Simulation summary

r2SCAN molecular dynamics run on initially bare Mo(110), then modified (added F: 14.3 per nm²), recoil ejection of F from the surface, kick along the outward normal to the F atom, which has 2 F-Mo bonds to the surface and is outermost, 0.84 nm² cell at 0 K, one trajectory after a recoil of 5.598 eV finished: greatest force pulling the F back = 3.31 eV/Å, rise of the F at the greatest force = 0.62 Å, angle of its flight from the normal (as the F comes clear) = 2 degrees, kinetic energy of its lateral motion (as the F comes clear) = 0.00 eV, kinetic energy of the slab (as the F comes clear) = 0.15 eV, largest displacement in the slab (as the F comes clear) = 0.13 Å